Simulation summary

crystal & space group & case & theory & remark & result \\
\hline
trigonal ordered Mg$_{0.5}$Cd$_{0.5}$Se & P3m1, trigonal & neutral interstitial H atom, 36 atoms per supercell & PBE+D3(BJ) & doubtful: the moment doesn't fit the electron count, so bands are partly filled on this k-mesh & net spin magnetic moment per cell 0.750 Bohr magnetons; largest atomic spin magnetic moment 0.220 Bohr magnetons \\
trigonal ordered Ge$_{0.25}$Si$_{0.75}$ & P3m1, trigonal & neutral interstitial H atom, 48 atoms per supercell & GGA-PBEsol & doubtful: the moment doesn't fit the electron count, so bands are partly filled on this k-mesh & net spin magnetic moment per cell 0.522 Bohr magnetons; largest atomic spin magnetic moment 0.007 Bohr magnetons \\
monoclinic ordered AlP$_{0.375}$As$_{0.625}$ & Cm, monoclinic & As-site Se (site 3 of 5), 1 out of 10 & GGA-PBE & doubtful & net spin magnetic moment per cell 0.278 Bohr magnetons; largest atomic spin magnetic moment 0.005 Bohr magnetons \\
rhombohedral ordered Cd$_{0.5}$Zn$_{0.5}$SnO$_{3}$ & R3, rhombohedral & neutral Cd vacancy defect, 40 atoms per supercell & GGA-PBE & - & net spin magnetic moment per cell 2 Bohr magnetons; largest atomic spin magnetic moment 0.206 Bohr magnetons \\
tetragonal PbTiO$_{3}$ & - & O-site N (1-fold site), +0.5% equibiaxial strain parallel to (001), N doping level 16.7% & GGA-PBEsol & doubtful: the moment doesn't fit the electron count, so bands are partly filled on this k-mesh & net spin magnetic moment per cell 0.680 Bohr magnetons; largest atomic spin magnetic moment 0.179 Bohr magnetons \\
Na4PBr & R-3m & Te substituting for Br, 1 in 4 & rev-vdW-DF2 & doubtful & net spin magnetic moment per cell 0.002 Bohr magnetons; largest atomic spin magnetic moment 0.001 Bohr magnetons \\
skutterudite CoAs$_{3}$ & - & neutral native Co interstitial, 32 atoms per supercell & AM05 & doubtful: the moment doesn't fit the electron count, so bands are partly filled on this k-mesh & net spin magnetic moment per cell 0.675 Bohr magnetons; largest atomic spin magnetic moment 0.397 Bohr magnetons \\
CrSiTe$_{3}$ & - & Cr-site Fe in a sheet, 1 out of 6 & r²SCAN & doubtful & net spin magnetic moment per cell 16 Bohr magnetons \\